Q: What does HSE06 (relaxed in HSE06) give for the O-site F dopant in low-density a-InGaZnO₄ (5.53 g/cc) (O site, first coordination shell in the undefected structure: 2 Ga (1.81, 1.90 Å) + 1 In (2.14 Å)) (remark: a learned potential made the glass; not checked against measurements; one site in one model)?
A: The ΔE for filling V_O with ½F₂ (q = 0 → +1, E_F = E_CBM, negative if favorable) is -4.42 eV and the ΔE for filling V_O with ½F₂ (q = +2 → +1, E_F = E_CBM, negative if favorable) is -4.19 eV.